Within r²SCAN+D3(BJ), W2Sn2S5Te3 (P3m1) (-1% biaxial strain in the (0001) plane) is found to have a cell volume per atom of 22.4 Å3/atom. rhombohedral In3LaB4O12 (R32) was studied in DFT-PBE, where its cell volume per atom equals 11.9 Å3/atom. tetragonal Al2Au2Pr (P4/nmm) ((110)-plane biaxial strain: -0.75%) was studied in SevenNet-l3i5 (machine-learned potential), where its cell volume per atom equals 20.7 Å3/atom. orthorhombic InBN2 (Pmmn) was studied in DFT-PBE, where its cell volume per atom equals 12.0 Å3/atom.